Within r2SCAN on r2SCAN+rVV10 geometries, a surface Ti atom (bonded to 5 N, and to O of the adsorbate; 0.1 Å below the adsorbate-free surface's top heavy atom; one of 2 alike) beside the adsorbed product of the step Ru(dmbd)(CO)3 → Ru(dmbd)(CO)2* + CO* (dmbd = 2,3-dimethylbutadiene) on pristine TiN(100) (adsorbate coverage of 0.86 per nm²) (remark: the product may have lower forms) is found to have a Bader atomic charge q(Ti) in the electronic ground state of 1.89 e, a net Bader charge of the core-ionized titanium atom, core-hole charge included of 1.51 e and a range of initial-state Ti 2p3/2 core-level shifts among like atoms (max − min) of 0.13 eV.
Within DFT (r2SCAN), Mg incorporated on the Ti sublattice (MgTi) in anatase titania (q = 0) (remark: metastable, as the same atoms form a lower defect) is found to have an average net Bader charge of 3 titanium atoms at a distance of 3.7 Å from the defect centre of 2.32 e, an average net Bader charge of 2 oxygen atoms at a distance of 3.8 Å from the defect centre of -1.16 e and a Bader charge on a single O atom at 3.9 Å from the defect centre of -0.66 e.